{"compound": "tetragonal Ba2AlNbO6", "space_group": "P4/mmm", "system": "neutral vacant Nb site, cell size N_atoms = 40", "method": "MS2", "computed widest DOS gap near the Fermi level EF [eV]": 2.079, "computed occupied-unoccupied gap [eV]": 0.000}
{"compound": "cubic VRh3", "space_group": "Pm-3m", "system": "Mo substitutional on Rh, 1 out of 24", "method": "r2SCAN", "a [angstrom]": 3.781, "⟨d⟩ from the doped site to its 12 NNs [angstrom]": 2.681, "ΔV_atom/V_atom [%]": 0.559}
{"compound": "tetragonal Ta4MoCr (110) surface", "space_group": "P4/mmm", "system": "d_slab = 11.2 Å", "method": "PBEsol", "work function Φ [eV]": 4.7}
{"compound": "tetragonal Mg4S3Te", "space_group": "P-4m2", "method": "HLE16", "50th-percentile optical transition energy [eV]": 7.470}
{"compound": "Mo3S2Se4", "system": "neutral Se vacancy (site 1 of 4) in a sheet, 27-atom cell", "method": "r2SCAN+D3(BJ)-ATM", "remark": "doubtful", "VBM depth below vacuum [eV]": 5.5}
{"compound": "tetragonal PtNi4 (110) surface", "space_group": "I4/m", "system": "d_slab = 4.0 Å", "method": "r2SCAN", "computed band-gap energy [eV]": 0.0}
{"compound": "hexagonal KCrO2", "space_group": "P63/mmc", "system": "neutral vacant O site, cell size N_atoms = 32", "method": "HSE06", "remark": "not the ground state", "computed widest DOS gap near the Fermi level EF [eV]": 2.210, "computed occupied-unoccupied gap [eV]": 2.210, "total spin magnetic moment of the cell [Bohr magnetons]": 24, "largest on-site spin moment [Bohr magnetons]": 2.655}
{"compound": "tetragonal Mg7Sn", "space_group": "I4/mmm", "system": "Bi substitutional on Sn, 1 out of 9", "method": "HSE06", "DOS near EF (about ±0.4 eV) [states/eV per atom]": 0.343}
{"compound": "monoclinic CsSbF4", "space_group": "C2", "method": "PBEsol", "formation energy per atom [eV atom⁻¹]": -2.5}
{"compound": "trigonal BaAlSnH (11-20) surface", "space_group": "P3m1", "system": "d_slab = 9.1 Å", "method": "LDA", "VBM depth below vacuum [eV]": 4.1}
{"compound": "InN", "system": "Mo substitutional on In, 1 out of 18", "method": "PBEsol+DMFT", "largest long-lived d-shell local moment in the paramagnetic state [Bohr magnetons]": 1.616, "maximum equal-time d-shell moment [Bohr magnetons]": 2.123}
{"compound": "hexagonal Ta4AuC2As", "space_group": "P-6m2", "method": "PBEsol", "V/N [A^3/atom]": 14}